Simulation summary

1. MnFe3Co4 in R-3m, #166: r²SCAN compression modulus 203 GPa
2. PdInSn in P42/mmc, #131, (112)-oriented surface: r²SCAN work function 4.42 eV
3. LiAg2VS4 in I-4, #82, (001)-oriented surface: r²SCAN+rVV10 (remark: may be polar) E_surf 0.90 J/m²
4. ScPd4In3 in Im-3m, #229: r²SCAN volume per atom 17.5 Å³ per atom
5. alpha-ThSi2-type LaSi2: r²SCAN compression modulus 82 GPa
6. ordered In0.5Ga0.5Te in P-3m1, #164: r²SCAN+rVV10 net magnetic moment μ 0.00 μ_B/atom
7. MgNiO2 in R-3m, #166: r²SCAN+U compression modulus 189 GPa
8. Cd2Si3Se8 in P-4, #81, (100)-oriented surface: r²SCAN E_surf 0.63 J/m²
9. Cs2Au in P42/mnm, #136: r²SCAN (remark: with spin-orbit coupling) energy relative to competing phases 46 meV per atom
10. PbCu12Zn6Ge5S24 in P1, #1: r²SCANh computed electronic band gap 0.35 eV
11. AgCuSnTe3 in P21/m: r²SCAN+rVV10 volume per atom 26.0 Å³ per atom
12. LiAc2AgO4 in P21, #4: r²SCAN E_form -2.60 eV/atom
13. ThGeO in I41/amd, (105) surface: r²SCAN adsorption energy of the undissociated NH3 molecule with the r²SCAN meta-GGA -1.04 eV
14. Pt2Bi3 in R-3, neutral Pt vacancy: r²SCAN change in net magnetic moment per vacancy 0.00 μB
15. CaNi3O7 in R-3, #148: r²SCANh E_form -1.34 eV/atom
16. KBaNiUO6 in P4/nmm, #129: r²SCAN+U computed minimum direct band gap 0.79 eV
17. Ba7Ru8O32 in P-4, #81: r²SCAN (remark: the magnetic order is undecided) net magnetic moment μ 0.04 μ_B/atom
18. V6CN in C2: r²SCAN net magnetic moment μ 0.00 μ_B/atom
19. 3C-SiC in F-43m, #216, (111)-oriented surface: r²SCAN+rVV10 (remark: may be polar) E_surf 4.48 J/m²; vs observed: SiC (hexagonal, P63mc): mean surface energy 3 J/m²
20. Sr2P7Br in P213, #198, H interstitial: the study of a defect (r²SCAN, against HSE06's band edges) E_f(H_i⁺, EF = E_VBM) 0.00 eV, defect formation energy at mid-gap under the most favorable growth conditions 1.41 eV
21. La2TbAu2As4 in C2/m: r²SCAN density 8.35 g/cm3, energy relative to competing phases 39 meV per atom, Fermi-level density of states 0.27 per eV per atom
22. Sr5NiPd2Zn2 in Pnma, #62: r²SCAN density 4.89 g/cm3, E_coh 2.83 eV/atom, Fermi-level density of states 0.53 per eV per atom
23. Zn(OH)Cl in P63mc, #186: HSE06 computed electronic band gap 4.46 eV
24. Ti3Nb2N6 in P-3m1, #164: r²SCAN E_form -1.49 eV/atom
25. Ga(NH2)F2 in P212121, #19, (011)-oriented surface, against: InP: band alignment (HSE06, as a correction to r²SCAN+rVV10) (remark: about 0.4 eV less on a face of like energy) VBO for holes coming from InP (HSE06, most stable face) 4.43 eV
26. KPt4Si4 in I422, #97: r²SCAN shear modulus G 29 GPa, Young's modulus of elasticity 82 GPa
27. MgNiIn4Al4F30 in P-1: r²SCAN+rVV10 density 4.33 g/cm3, energy relative to competing phases 6 meV per atom, E_coh 4.67 eV/atom
28. Ba4CaSi2Bi in I4/mcm, #140: a learned potential, on a structure that the potential relaxed and DFT didn't mean atomic volume of the structure optimised with a machine-learned potential and not with DFT 36.68 Å³ per atom, MLFF formation energy E_form of the MLFF-optimised structure without DFT re-optimisation -0.647 eV/atom, MLP-predicted formation energy with respect to competing phases for a structure relaxed by the MLP only, without DFT 36 meV per atom
29. Mo4GaSi7 in Pm, #6: r²SCAN density 6.30 g/cm3, energy relative to competing phases 36 meV per atom, E_coh 5.23 eV/atom, Fermi-level density of states 0.18 per eV per atom
30. Ga2Al7 in P4/mmm, #123: r²SCAN compression modulus 83 GPa
31. Cu3HfTa3O11 in R-3c, #167: r²SCAN+U density 8.44 g/cm3, energy relative to competing phases 25 meV per atom
32. β-Rb2C2O4: r²SCAN self-trapping energy for holes 1.31 eV, single-particle level of the hole polaron measured from the VBM 3.27 eV